With r2SCAN meta-GGA, we obtain for neutral antisite Pd on the In sublattice (Pd_{In}) (site 2 of 2) in intermetallic Pt₁₂PdIn₃ in No. 123 (32-atom cell) an avg. 1NN radial relaxation around the defect (+ outward, − inward) of -0.019 angstrom and a maximum atomic displacement in the host lattice of 0.052 angstrom.

Calculations on the cadmium lead sulfide CdPb₅S₆ in No. 12 with HSE06 hybrid DFT yield a ΔHf of -0.57 eV/atom.

Calculations on the hafnium zirconium niobium nitride HfZr₂NbN₄ in No. 160 with MACE-MPA-0 (machine-learned potential) yield a ΔHf of -1.58 eV/atom.

With HSE06@PBE, we obtain for a (101̄0) slab of yttrium gold oxide YAuO₂ in No. 194 (9.2 Å film) a conduction band minimum below the vacuum level of 2.44 eV.

With DFT (PBEsol), we obtain for Ag substituting for Au (next to 2 Au, 3 In and 4 Sb) in Au4In3Sb in Pmm2 (1 in 16) a density of states within about 0.4 eV of the Fermi energy of 0.336 states/eV per atom.

With PBEsol+U, we obtain for BaMnAs₂O₈(100) in No. 12 (8.1 Å film) (remark: not the ground state; doubtful: the gap is so narrow that the bands may be crossed or inverted) a computed band gap Eg of 0.02 eV.

Calculations on intermetallic Ta₃W in No. 166 with DFT (PBEsol) yield a density of states within about 0.4 eV of the Fermi energy of 1.038 states/eV per atom.

With PET-OMat-S (machine-learned potential), we obtain for ZrNbCGe in P-3m1 a ΔHf of -0.72 eV/atom.

With r2SCAN meta-GGA, we obtain for the beryllium zinc tin arsenide BeZnSn₂As₄ in No. 121 a ΔHf of -0.26 eV/atom.

Calculations on Sn3Ge5Se8 in Cm with rev-vdW-DF2 yield a mixing enthalpy with respect to Pnma SnSe and Pnma GeSe of 7.066 meV/atom and a hole effective mass (harmonic mean over directions) of 0.401 m_0.

Calculations on Mg₂GeSiN₄(010) in No. 31 (11.4 Å film) with HSE06 hybrid DFT yield an average nearest-neighbor distance of 1.830 angstrom, a slab thickness between the outermost nuclei of 9.255 angstrom and a shortest nearest-neighbor distance of 1.727 angstrom.

With r2SCAN meta-GGA, we obtain for the (11-20) surface of RbHS in R3m (10.3 Å film) an IP of 4.84 eV.

With DFT (PBEsol), we obtain for a Re substitutional on Mn (Re_{Mn}) in intermetallic MnAl₁₂ in No. 204 (1 in 4) a density of states within about 0.4 eV of the Fermi energy of 0.295 states/eV per atom.

Calculations on Ba₄BO₇ in No. 1 (close pair) with MACE-MPA-0+D3(BJ) (machine-learned potential) (remark: doubtful) yield a pair interaction energy E_int (negative values indicate attraction) of 5.678 eV.

Calculations on a Pt substitutional on Pd (Pt_{Pd}) in intermetallic SrCa₂YPd in No. 10 (1 in 6) with HSE06 hybrid DFT yield a density of states within about 0.4 eV of the Fermi energy of 0.718 states/eV per atom.

With optPBE-vdW, we obtain for WPt8 in I4/mmm (remark: doubtful: it includes the strain energy of another functional's geometry) a ΔHf of -0.18 eV/atom.

With DFT (PBEsol), we obtain for a (101̄1) slab of hafnium gold nitride HfAuN in No. 166 (12.1 Å film) (remark: doubtful: the cells may differ in a second way, such as a distortion that only some of them made, so their differences needn't come from the stated change) a computed band gap Eg of 0.30 eV.

Calculations on intermetallic TiPdIn(101̄0) in No. 194 (4.0 Å film) with HSE06 hybrid DFT yield a computed band gap Eg of 0.00 eV.

With HSE06@PBE, we obtain for WZ AlAs(112̄0) (14.0 Å film) an IP of 5.74 eV. In experiments on AlAs (F-43m), the ionisation energy is 6 eV.

Calculations on a neutral vacancy on the Zn sublattice (V_{Zn}) in a sheet of zinc bromide ZnBr₂ (36-atom cell) with r²SCAN+D3(BJ)-ATM yield a conduction band minimum below the vacuum level of 5.60 eV.

With HSE06 hybrid DFT, we obtain for intermetallic CoIn₅(100) in No. 140 (6.9 Å film) a density of states within about 0.4 eV of the Fermi energy of 0.451 states/eV per atom.

Calculations on SrAs2Se2S2 in P1 with MACE-MPA-0 (machine-learned potential) yield a ΔHf of -0.66 eV/atom.

Calculations on a Cd substitutional on Ga (Cd_{Ga}) (next to 8 Ir and 4 V) in intermetallic VIr₄Ga₃ in No. 12 (1 in 12) with OFR2 (remark: doubtful: it includes the strain energy of another functional's geometry) yield a substitutional energy of 1.57 eV.

Calculations on a Sb substitutional on Te (Sb_{Te}) in Sn₃Te₂S₂ in No. 2 (1 in 10) with r2SCAN meta-GGA yield a density of states within about 0.4 eV of the Fermi energy of 0.337 states/eV per atom.

With DFT (PBEsol), we obtain for the calcium copper oxide Ca₂Cu₃O₅ in No. 65 a density of states within about 0.2 eV of the Fermi energy of 0.298 states/eV per atom, a G_VRH of 52.54 GPa, a polycrystalline Young's modulus (Hill) of 138.2 GPa, a Poisson's ratio (Hill) of 0.316, a longitudinal wave speed cL in a polycrystal of 6.226 km/s and a polycrystalline shear wave velocity of 3.232 km/s.

Calculations on the barium calcium gallium phosphide Ba₂CaGa₂P₄ in No. 12 with HSE06 hybrid DFT yield a mean atomic volume of 25.0 Å3/atom.

Calculations on a (100) slab of lanthanum palladium zinc silicide LaPdZn₂Si in No. 44 (8.5 Å film) with HISS yield an electron work function of 3.33 eV.

With DFT (PBEsol), we obtain for MnPtCu2 in P4/mmm a density of states within about 0.4 eV of the Fermi energy of 0.424 states/eV per atom, a DOS spin polarization near EF of -33.28 % and a largest local spin magnetic moment μ_spin of 3.853 μB.

With r2SCAN meta-GGA, we obtain for intermetallic FeRu₄CoAl₆ in No. 38 (remark: not the ground state) an average distance from Ru to its 8 nearest neighbors of 2.558 angstrom.

Calculations on the vanadium tungsten germanide V₂WGe₆ in No. 21 with HSE06 hybrid DFT yield a density of states within about 0.4 eV of the Fermi energy of 0.308 states/eV per atom.

With DFT (PBEsol), we obtain for an As substitutional on Ru (As_{Ru}) in intermetallic Ru₂Al₃ in No. 139 (1 in 10) a density of states within about 0.4 eV of the Fermi energy of 0.322 states/eV per atom.

With r²SCAN+SOC, we obtain for Zr4TiZn in Cmmm a computed band gap Eg of 0.00 eV.